| compound | case | functional | remark | mean F-Zn ICOHP (added F bonded to 1 Ga and 1 Zn) [eV] | mean F-Zn bond order ICOBI (added F bonded to 1 Ga and 1 Zn) | mean F-Ga ICOHP (added F bonded to 1 Ga and 1 Zn) [eV] | mean F-Ga bond order ICOBI (added F bonded to 1 Ga and 1 Zn) |
|---|---|---|---|---|---|---|---|
| initially bare amorphous InGaZnO4, after replacing 6.0 O per nm² by 2 F each | 1.16 nm² cell | r2SCAN+rVV10 | from a provisional projection; one patch of a glass that a learned potential made | -1.09 | 0.13 | -5.75 | 0.50 |